Computed values

[LDA] HfGeO4 (Cmmm, orthorhombic), nitrogen-on-oxygen substitution (next to 1 Ge and 2 Hf), 25% N: computed energy gap between occupied and unoccupied states = 0.000 eV
[HSE03] Li2CuMoWO8 (P1, triclinic), neutral copper-on-lithium antisite (site 2 of 2), 26-atom cell: computed energy gap between occupied and unoccupied states = 0.000 eV, net μ_spin per cell = 2 Bohr magnetons, max. atomic spin moment ms = 0.623 Bohr magnetons